Simulation summary

WRu2Zn (Fm-3m) | vdW-DF3-opt1 | energy of formation -0.1 eV/atom
LaAs (Pm-3m) | HSE06 | density of states within about 0.2 eV of the Fermi level 0.226 states/eV per atom | mean Fermi velocity 5.282 10⁵ m/s
Fr3Na2AgSbP (R3m) | r2SCAN | calculated band gap 1.0 eV
CdGa4As4Se (Cm), on the lattice of CdGa4P4Se | HSE06 | calculated smallest direct gap 1.820 eV | hole mass (harmonic mean over directions) 0.191 m_e
TiPd2Au4 (No. 12) | EAM (force field) | volume 17 Å³/atom
Mn2GeBr6 (C2/m) | HSE06 | calculated band gap 3.6 eV
Fe3GeO4 (No. 121), lattice parameters set to Cu3GeO4 values | r2SCAN+rVV10 | density of states within about 0.2 eV of the Fermi level 0.495 states/eV per atom | spin polarisation near the Fermi level -88.64 % | largest spin moment on one atom 3.351 μB
MgInSnAs (No. 99) | TM | density of states within about 0.2 eV of the Fermi level 0.463 states/eV per atom
MgIrAgIn (P-42m) | LDA (remark: doubtful: it includes the strain energy of another functional's geometry) | energy relative to the F-43m order -5.064 meV/atom
FeCoPt2Ni2 (P-6m2), at 4 GPa | SevenNet-l3i5 (machine-learned potential) | volume 12 Å³/atom
FeCoAl2 (No. 123), P4/mmm ordering, 67% unlike pairs | PBEsol | lattice constant a 2.840 Å | lattice constant c 5.635 Å | density 6.166 g/cm³ | mean distance to the nearest neighbour 2.453 Å
Ti2WS2Se4 (No. 156) | r2SCAN+D3(BJ) (remark: doubtful) | lattice constant c 19.50 Å